With MACE-MPA-0 (machine-learned potential), we obtain for the neutral Cu self-interstitial in fcc Cu (relative to the pure elements, supercell of 27 atoms) a ΔE$_f$ of 4.05 eV.
With PET-OMat-S (machine-learned potential), we obtain for a neutral Sn vacancy in SnSi3 (space group P-6m2) (32-atom cell, Si-rich) a ΔE$_f$ of 2.10 eV.
With DFT-PBEsol, we obtain for a neutral Zr vacancy in HfZr2TiO8 (space group P-42m) (24-atom cell, from the pure elements) a ΔE$_f$ of 17.01 eV.
With optB88-vdW, we obtain for a neutral Ta vacancy (site 3 of 3) in triclinic MoTa$_3$Se$_8$ (space group P1) (relative to the pure elements, supercell of 24 atoms) (remark: doubtful: it includes the strain energy of another functional's geometry) a ΔE$_f$ of 3.41 eV.
With PET-MAD-S 1.6 (machine-learned potential), we obtain for a neutral Cu-on-Sb antisite (4-fold site) in LaCuSb2 (space group P4/nmm) (32-atom cell, from the pure elements) a ΔE$_f$ of 1.96 eV.
Calculations on a neutral Ti vacancy (5-fold site) in tetragonal ordered Ba$_{0.5}$Ca$_{0.5}$TiO$_3$ (space group P4mm) (relative to the pure elements, supercell of 30 atoms) with MACE-MPA-0+D3(BJ) (machine-learned potential) (remark: doubtful: it relaxed to a cell whose proportions differ from the given one's by over 8%) yield a ΔE$_f$ of 13.69 eV.
With PET-OMat-S (machine-learned potential), we obtain for a neutral Co-on-Au antisite in tetragonal AuCoZr$_4$ (space group I422) (relative to the pure elements, supercell of 24 atoms) a ΔE$_f$ of 0.23 eV.
With DFT-PBEsol, we obtain for a neutral Ta vacancy (site 1 of 2) in orthorhombic ordered TaW$_{0.5}$Mo$_{0.5}$C$_2$ (space group Amm2) (relative to the pure elements, supercell of 24 atoms) a ΔE$_f$ of 5.19 eV.
With DFT-PBE, we obtain for a neutral Sn-on-Si antisite (site 4 of 8) in Sn3GeSi8 (space group Cm) (36-atom cell, from the pure elements) (remark: doubtful: it includes the strain energy of another functional's geometry) a ΔE$_f$ of 0.20 eV.
Calculations on a neutral H interstitial in AlB2-type HfB2 (space group P6/mmm) (under +1.6% of biaxial strain in the (0001) plane, 24-atom cell, Hf-rich) with PET-MAD-S 1.6 (machine-learned potential) yield a ΔE$_f$ of 1.30 eV.
Calculations on a neutral Mo vacancy in WMoSe2Te2 (space group P-6m2) (under -0.75% of biaxial strain in the (0001) plane (on the ordered crystal's own axes), 24-atom cell, from the pure elements) with rev-vdW-DF2 yield a ΔE$_f$ of 5.02 eV.
Calculations on a neutral Ru vacancy in rhombohedral Al$_4$CuRu (space group R-3m) (relative to the pure elements, supercell of 24 atoms) with DFT-PBEsol yield a ΔE$_f$ of 1.54 eV.
With TPSS, we obtain for neutral interstitial F in monoclinic NaOH (relative to the pure elements, supercell of 24 atoms) (remark: doubtful: it includes the strain energy of another functional's geometry) a ΔE$_f$ of -1.33 eV.
Calculations on a neutral Se vacancy in trigonal WSSe (space group P-3m1) (relative to the pure elements, supercell of 24 atoms) with PBE+D3(BJ) yield a ΔE$_f$ of 2.94 eV.
With DFT-PBEsol, we obtain for a neutral Si-on-Co antisite (next to 6 Co, 1 Ge and 6 Si) in rhombohedral ordered CoGe$_{0.25}$Si$_{0.75}$ (space group R3) (relative to the pure elements, supercell of 32 atoms) a ΔE$_f$ of 3.34 eV.
Calculations on a neutral Hf-on-Mg antisite (6-fold site) in monoclinic ordered Mg$_2$Hf$_{0.5}$Zr$_{0.5}$O$_4$ (space group C2/m) (relative to the pure elements, supercell of 28 atoms) with PET-OMat-S+D3(BJ) (machine-learned potential) yield a ΔE$_f$ of 1.27 eV.
Calculations on a neutral Ni vacancy (site 2 of 2) in orthorhombic NiCoSi$_4$ (space group Imma) (relative to the pure elements, supercell of 24 atoms) with DFT-PBE yield a ΔE$_f$ of 2.63 eV.
With DFT-PBEsol, we obtain for the neutral Mg self-interstitial in rhombohedral Zn$_3$CdMg$_2$O$_6$ (space group R3) (relative to the pure elements, supercell of 24 atoms) a ΔE$_f$ of 0.78 eV.
With PET-OMat-S (machine-learned potential), we obtain for a neutral P vacancy (site 2 of 2) in Ga3PAs2 (space group P3m1) (36-atom cell, from the pure elements) a ΔE$_f$ of 3.15 eV.
Calculations on a neutral O vacancy (next to 3 Be and 1 Mg) in trigonal MgBeO$_2$ (space group P3m1) (relative to the pure elements, supercell of 36 atoms) with SevenNet-l3i5 (machine-learned potential) yield a ΔE$_f$ of 6.47 eV.
Calculations on a neutral N vacancy in trigonal MoHfCN (space group P3m1) (relative to the pure elements, supercell of 36 atoms) with PET-OMat-S (machine-learned potential) yield a ΔE$_f$ of 3.80 eV.
With SevenNet-0 (machine-learned potential), we obtain for a neutral O vacancy (site 3 of 4) in orthorhombic ordered Ge$_{0.25}$Si$_{0.75}$O$_2$ (space group Pmmm) (relative to the pure elements, supercell of 36 atoms) a ΔE$_f$ of 4.82 eV.
With PET-OMAD-S (machine-learned potential), we obtain for the neutral Mg self-interstitial in tetragonal AlGaMgSe$_4$ (space group I-4) (relative to the pure elements, supercell of 35 atoms) a ΔE$_f$ of -0.21 eV.
Calculations on a neutral Se-on-Sn antisite in trigonal SnTiSe$_4$ (space group P3m1) (relative to the pure elements, supercell of 24 atoms) with PBE+D3(BJ) yield a ΔE$_f$ of 1.38 eV.